Simulation summary

(102) monoclinic ordered IrSbTe0.5S0.5 surface [P21, no. 4]
functional: r2SCAN+rVV10
specific surface energy: 0.92 J m-2

Co2HfSi [P63/mmc]
functional: r²SCAN
B_0: 183 GPa

rhombohedral ScZrC [R3, no. 146]
functional: r²SCAN
B_0: 116 GPa

(100) cubic K3LuF6 surface [Ia-3, no. 206]
functional: r²SCAN
specific surface energy: 0.40 J m-2